Computed values

crystal & symmetry & theory & remark & CBM effective mass [m0] \\
\hline
PbSn$_4$Te$_5$ & R$\bar{3}$m & vdW-DF2 & doubtful & 0.14 \\
AgPS$_3$ & Immm & r2SCAN+SOC & - & 0.56 \\
K2SCl4I2 & I4/m & DFT-r2SCAN & - & 0.54 \\
AlNbO$_4$ (aluminum orthoniobate) & F$\bar{4}$3m & PBEsol+U & - & 2.30 \\
Ag2TlBiCl6 & R3 & DFT (LDA) & - & 3.17 \\
GaAl$_4$As$_5$ & I$\bar{4}$m2 & WC & doubtful & 0.31 \\
TlHBr & Immm & DFT-PBEsol & - & 0.41 \\
BaSrZn$_4$O$_6$ & C2/m & DFT-PBEsol & - & 0.28 \\